First-principles data

rev-vdW-DF2 run on hexagonal TaW₃Se₆Te₂ (P6̄m2) finished: formation energy from the elements = -0.45 eV per atom
mBEEF run on rhombohedral HfInSe₂ (R3̄m) finished: density of states within about 0.2 eV of the Fermi energy = 0.433 states/eV per atom, mean Fermi speed = 6.019 10⁵ m/s
DFT (LDA) run on trigonal Ir₃CuAl₆ (P3m1), on the lattice of Ni3CuAl6 finished: density of states within about 0.2 eV of the Fermi energy = 0.374 states/eV per atom
DFT-HSE06 run on orthorhombic PtAg (Pmmn) finished: calculated band gap = 0.00 eV
DFT-r2SCAN run on hexagonal Sn₆Se₅S (P6̄2m) finished: density of states within about 0.4 eV of the Fermi energy = 0.162 states/eV per atom
DFT-HSE06 run on hexagonal TaReGe (P6̄2m) finished: calculated band gap = 0.00 eV
PBEsol+SOC run on tetragonal Y₂CoNi₄Ge₃ (P4̄m2) (remark: doubtful) finished: magnetic moment per atom = 0.21 Bohr magnetons per atom
DFT-PBEsol run on orthorhombic ScSbSTe₂ (Imm2) finished: formation energy from the elements = -0.65 eV per atom
HSE06+BSE run on rhombohedral COS (R3m), at 1 GPa finished: binding energy E_bind of the lowest momentum-direct exciton = 3.612 eV, lowest optically allowed excitonic transition energy = 5.031 eV
MACE-MPA-0 (machine-learned potential) run on trigonal GaPbIO₆ (P312) finished: bulk modulus B = 82 GPa
DFT-r2SCAN run on orthorhombic Pt₅Ru₂Al₇ (Cmmm) finished: density of states within about 0.4 eV of the Fermi energy = 0.343 states/eV per atom
DFT-HSE06 run on monoclinic PdCo₂Pt₅Ni₂ (P2/m), -2% uniaxial strain along [100] finished: density of states within about 0.2 eV of the Fermi energy = 0.268 states/eV per atom, degree of spin polarisation around EF = -0.58 %, largest local magnetic moment (spin contribution) = 2.453 Bohr magnetons, elastic strain energy = 3.049 meV atom⁻¹, uniaxial stress (+ tensile, − compressive) = -3.369 GPa